First-principles data

When IrAl (CsCl prototype), Σ3 (111)[1-10] symmetric tilt grain boundary, Mg on Al site (A = 0.62 nm² per solute) is calculated with RPBE (remark: not checked against measurements), the segregation energy from a substitutional site in bulk IrAl (negative if bound) (most stable site) is -0.16 eV.
When the Si_Ir substitutional defect at the coincidence interface between IrAl(110) and O-terminated SiO2(0001) (α-quartz) (Γ = 1/1.27 atoms/nm², 10:6 interface supercell, twisted by 0°, SiO2 lattice strained 1.4% and -0.6%) is calculated with DFT (PBEsol) (remark: not checked against measurements; an idealized interface, with no sites tried inside the SiO2; the partner has distorted), the segregation energy from a substitutional site in bulk IrAl (negative if bound) (most stable site) is -5.60 eV.